DFT-PBEsol gives the (111) surface of L12 PtFe3 (Pm-3m) (8.6 Å film) a workfunction of 4.8 eV.
DFT-PBEsol predicts that a (110)-oriented orthorhombic ScTaFe surface (#69) (9.0 Å slab) (remark: doubtful) has a mean nearest-neighbor separation of 2.466 angstrom, a film thickness measured between the outermost atomic centers of 8.550 angstrom and a shortest interatomic contact of 2.398 angstrom.
DFT-PBE gives ScInCd2Al2O8 (Pm) an effective mass of electrons of 0.30 m0.
SevenNet-0 (machine-learned potential) gives cubic BaSrZrTiO6 (#216) a mean atomic volume of 14 Å3/atom.
WC predicts that Al3InN4 (Cm) (remark: doubtful: it includes the strain energy of another functional's geometry) has a formation energy of -1.0 eV per atom.
PET-OMat-S (machine-learned potential) predicts that a neutral Cu-on-S antisite (next to 2 Cu and 4 Ga) in CuGaS2 (P4/mmm) (32-atom cell, from the pure elements) has an E_f of 1.8 eV.
DFT-PBEsol gives a neutral Sb-on-In antisite defect (SbIn) in orthorhombic Ag5InSnSb (#25) (32 atoms per supercell) an average DOS within approximately ±0.4 eV of the Fermi level of 0.341 states/eV per atom.
rev-vdW-DF2 gives trigonal TiMoS3Se (#156) an average DOS within approximately ±0.4 eV of the Fermi level of 0.289 states/eV per atom.
MACE-MPA-0 (machine-learned potential) predicts that monoclinic FeNiB2 (#11) has a mean atomic volume of 8 Å3/atom.
DFT (LDA) gives a (010) film of TiPtSi2 (ca. 13 Å thick, in the ordered crystal's own setting, outermost Pt sites occupied by Ir) (remark: doubtful) an average DOS within approximately ±0.2 eV of the Fermi level of 0.598 states/eV per atom.
DFT-PBEsol predicts that Sr at the Ba position (SrBa) in tetragonal BaMn2Sb2 (#139) (substituted fraction x = 1/5) (remark: doubtful) has a net spin magnetic moment per cell of 0.000 μ_B.
DFT-r2SCAN gives Ba at the La position (BaLa) (6-fold site) in monoclinic La3Ag4Sn4 (#12) (substituted fraction x = 1/9) (remark: doubtful: it includes the strain energy of another functional's geometry) a substitution energy of 0.8 eV.
SevenNet-0 (machine-learned potential) predicts that a (001)-oriented B20 RuGe surface (9.7 Å slab) has an E_surf of 1.2 J/m^2.
TPSS gives Na at the Hf position (NaHf) in trigonal HfTi2C3 (#164) (substituted fraction x = 1/4) (remark: doubtful: it includes the strain energy of another functional's geometry) a substitution energy of 7.3 eV.
HSE06@PBE gives tetragonal SrCaSnPbO6 (#82) a calculated VBM–CBM gap of 2.1 eV.
DFT-r2SCAN predicts that vanadium at the Ti position (site 1 of 2) in tetragonal HfZrTi2N4 (#119) (substituted fraction x = 1/8) (remark: doubtful: it includes the strain energy of another functional's geometry) has a substitution energy of 1.3 eV.